r2SCAN ΔSCF gives osmium on the gallium site in CuAu-I ordered In0.5Ga0.5As (In and Ga in alternate (001) planes (the real alloy is mostly random), charge +1, atom: As with 1 Os at 2.37 Å, 1 Ga at 2.54 Å and 2 In at 2.67 Å, 2.4 Å from the defect) (remark: such values missed their lab check; one k-point can split like atoms by about 0.3 eV) an As 3d XPS chemical shift relative to the defect-free host of 0.35 eV, an initial-state contribution to the As 3d core-level shift relative to the perfect crystal of 0.46 eV and a final-state contribution to the As 3d core-level shift relative to the perfect crystal of -0.11 eV.
r2SCAN ΔSCF predicts that a complex of phosphorus on the silicon site and arsenic on the silicon site in 4H-SiC (4H polytype, charge 0, on the Si site with 4 C at 1.88 to 1.89 Å and the Si site with 4 C at 1.89 to 1.90 Å, atom: As with 4 C at 1.97 to 2.48 Å, part of the defect) (remark: such values missed their lab check) has an As 3d core-level shift with respect to As_Si in the +1 charge state of -2.14 eV, an As 3d BE shift due to initial-state effects, relative to the As-on-Si defect at q = +1 of -2.02 eV and a core-hole screening contribution to the As 3d binding-energy shift with respect to substitutional As_Si with charge +1 of -0.12 eV.
PBEsol ΔSCF on r2SCAN geometries predicts that technetium on the gallium site in GaAs (charge 0, atom: As with 1 Tc at 2.39 Å and 3 Ga at 2.47 Å, 2.4 Å from the defect) (remark: such values missed their lab check; one k-point can split like atoms by about 0.3 eV) has an As 3d XPS chemical shift relative to the defect-free host of -0.13 eV.